Calculated properties

MgTe<sub>2</sub> (magnesium ditelluride) in Pnnm, (010) surface, t<sub>film</sub> = 10.6 Å / HSE06 / electron affinity 3.77 eV
LiYPo2 in R-3m, (11-20) surface, 13.1 Å film / r2SCAN / electron affinity 3.46 eV
barium thallium antimonide BaTlSb in P6<sub>3</sub>mc, (10-10) surface, t<sub>film</sub> = 8.4 Å / PBEsol / electron affinity 2.86 eV
CaLaPTe (11-20) surface in R3m, t<sub>film</sub> = 15.1 Å / LDA / electron affinity 3.51 eV
InGa<sub>3</sub>N<sub>2</sub>As<sub>2</sub> (010) surface in Cm, t<sub>film</sub> = 9.0 Å / r²SCAN+D3(BJ) / electron affinity 4.41 eV
titanium platinum oxide TiPtO<sub>4</sub> in I4<sub>1</sub>md, (110) surface, t<sub>film</sub> = 13.8 Å / HSE12+SOC / electron affinity 5.90 eV
AgBSe<sub>2</sub> in P-1, nanosheet, thickness of 2 layers / N12-SX / electron affinity 3.68 eV
InAl3PAs3 in P3m1, (11-20) surface, 10.1 Å film / r²SCAN+D3(BJ) / electron affinity 3.80 eV
Zn2NBr in Pna21, (100) surface, 15.5 Å film / SOGGA / electron affinity 4.13 eV
MnBiO4 in I41/amd, (110) surface, 5.1 Å film / r2SCAN / electron affinity 5.47 eV
AgF<sub>2</sub>H (11-20) surface in R-3m, t<sub>film</sub> = 9.2 Å / revTPSS / electron affinity 3.74 eV
YbBr2 in Pbcn, (001) surface, 10.8 Å film / HSE12s / electron affinity 2.65 eV